DFT (PBE) gives substitutional F on the S site (next to 6 Pb) in trigonal SnPb2S2Te in P3m1, no. 156 (substituted fraction x = 1/8) (remark: doubtful) a substitution energy of -1.63 eV.
DFT (PBE) gives substitutional Y on the Zr site in monoclinic ordered Hf0.5Zr0.5O2 in Pc, no. 7 (substituted fraction x = 1/4) (remark: doubtful: it includes the strain energy of another functional's geometry) a substitution energy of 2.31 eV.
PBE+D3(BJ) predicts that substitutional Bi on the Ge site (next to 1 Ge and 3 Sn) in trigonal SnGeSi in P3m1, no. 156 (substituted fraction x = 1/8) has a substitution energy of 1.01 eV.
PBE+D3(BJ) predicts that substitutional S on the Se site (6-fold site) in a sheet of LiSbSe2 (substituted fraction x = 1/16) (remark: doubtful: it includes the strain energy of another functional's geometry) has a substitution energy of -0.24 eV.
PET-MAD-S 1.6 (machine-learned potential) gives substitutional P on the S site (site 5 of 8) in triclinic niobium tungsten molybdenum sulfide NbWMo2S8 in P1, no. 1 (substituted fraction x = 1/24) (remark: doubtful: it includes the strain energy of another functional's geometry) a substitution energy of 1.51 eV.
DFT (PBE) predicts that substitutional Si on the B site in rhombohedral AlBAs2 in R3m, no. 160 (substituted fraction x = 1/7) has a substitution energy of -0.23 eV.
DFT (PBE) gives substitutional Ti on the Zr site in cubic Laves phase Zn2Zr (substituted fraction x = 1/8) a substitution energy of 0.33 eV.
DFT (PBEsol) gives substitutional Se on the Sb site (next to 1 Cd and 3 Sn) in rhombohedral cadmium tin antimonide CdSnSb2 in R3m, no. 160 (substituted fraction x = 1/14) a substitution energy of -0.15 eV.